First-principles data

compound  space group  theory  result
Zr3Si  I4/mmm  r²SCAN  bare conduction-electron plasma energy Ep 4.23 eV; minimum Drude plasma frequency over polarization directions 3.52 eV; first (lowest) plasmon energy 16.58 eV; plasmonic FOM (−Re ε/Im ε) at 633 nm 0.10; solar absorptance αs (opaque) 39 %; visible light transmittance of a 10 nm film 22 %
Sr4MnF10  I4/m  r²SCAN+U  linear pressure coefficient of Eg 3.5 meV/GPa; computed volume deformation potential of the band gap aV -0.28 eV; computed dE_g^dir/d ln V -0.29 eV; logarithmic volume derivative of the magnetic moment 0.00; inverse volume compressibility 80.8 GPa
MgCoRhAl  F-43m  r²SCAN  abs. cross section per particle volume (small sphere in water, 400–700 nm) 22 μm²/μm³; abs. cross section per particle volume (small sphere in water, 700–1350 nm) 4.7 μm²/μm³
AuAlS2  Ibam  r²SCAN+rVV10  energy above the convex hull 47 meV atom⁻¹; cohesive energy 4.23 eV atom⁻¹; ρ_calc 5.61 g/cm3; formation energy E_f calculated with spin–orbit coupling (SOC) -0.790 eV atom⁻¹